{"formula": "Fe2PtPdNi4", "sg": "P4/mmm", "xc": "r2SCAN meta-GGA", "magnetic moment [μB per atom]": 1.3}
{"formula": "Ni7Ag2", "sg": "P-62m", "case": "on the lattice of Ni7Cu2", "xc": "BLYP", "magnetic moment [μB per atom]": 0.4}